First-principles data

crystal; space group; system; theory; remark; result
CuAuAl2Te4; I-4; (101) surface, ending in Cu over Te, from the bulk band edges; HSE06; -; E_vac − E_VBM 5.29 eV
Ba1 Pd1 S2; #63; barium on the palladium site (BaPd), in the growth limit that most favours this defect; r²SCAN+rVV10 with HSE06 band edges; -; defect formation energy at the valence band maximum (q = 0) 2.10 eV
antifluorite potassium telluride; -; nitrogen at the tellurium position (NTe); r²SCAN+rVV10 with HSE06 band edges; -; full width at half maximum of the emission band at 300 K for hole capture at charge -1 0.34 eV
tausonite (strontium titanate); -; titanium monovacancy (VTi); r²SCAN with HSE06 band edges; The perfect crystal gains by a distortion that a defect or a carrier set off in another calculation, so it is probably unstable at 0 K, and these numbers are for the undistorted form; "(2+/+) thermodynamic transition level above the valence band edge 0.77 eV; (2+/+) thermodynamic transition level below the conduction band edge 2.57 eV; (+/0) thermodynamic transition level above the valence band edge 1.06 eV; (+/0) thermodynamic transition level below the conduction band edge 2.28 eV; (0/4-) thermodynamic transition level above the valence band edge 1.07 eV; (0/4-) thermodynamic transition level below the conduction band edge 2.27 eV"
(010)-oriented rubidium diuranate surface; #14; terminated by 2 O over RbUO, from the bulk band edges; r2SCAN; -; E_vac − E_VBM 4.42 eV
M-LiTa3O8; -; nitrogen at the oxygen position (NO), on the 8f position with (x, y, z) = (0.12, 0.2, 0.6); r²SCAN with HSE06 band edges; -; "(3+/2+) thermodynamic transition level above the valence band edge 1.55 eV; (3+/2+) thermodynamic transition level below the conduction band edge 3.39 eV"
Ge1 Ni1 Pd1; #129; V at infinite dilution; r2SCAN; it replaces Pd; "dissolution energy at saturation 0.79 eV; solute misfit volume 1.2 Å³ per solute atom; magnetic moment of the solute atom 2.2 μB"
(310)-oriented Hf5 Te4 surface; #87; terminated by Te (out of HfTe) over Hf, Te, Hf (out of HfTe) and Hf; r2SCAN; -; displacement of surface tellurium atoms away from the middle of the slab 0.01 Å
(001)-oriented Mo2 W1 surface; #69; terminated by Mo over W; r2SCAN; -; electron work function 4.57 eV
Sc2SiS; Cmcm; neutral Si vacancy, Si-rich; r2SCAN; -; formation energy 2.31 eV
zinc oxide; -; molybdenum diffusing interstitially, q = +3, unpaired electrons: 3; HSE06; "In r2SCAN a form with the displaced host atom further from the guest, or the host further rearranged, lies up to 0.2 eV below the lowest compact form; this method missed its lab check"; E_mig (within the (0 0 1) plane) 1.13 eV
Li4 Nb1 O12 Ta3; #146; -; r2SCAN; -; "ΔE_hull 1 meV atom⁻¹; cohesive energy 6.44 eV/atom; theoretical density 6.75 g/cm³; ΔHf (incl. SOC) -2.905 eV/atom; SOC-corrected cohesive energy 6.37 eV/atom"